DFT results

| crystal | case | method | remark | equilibrium trap charge state with E$_F$ at E$_v$ of a-In$_2$O$_3$ [e] | stable charge state at the CBM of amorphous In$_2$O$_3$ [e] |
|---|---|---|---|---|---|
| defect complex of an indium vacancy and an added hydrogen atom near the a-HfO$_2$/a-In$_2$O$_3$ heterointerface | 0.8 Å into the a-In$_2$O$_3$ from interface 1 | r²SCAN | one site in one model; shallow levels aren't counted | 2 | -2 |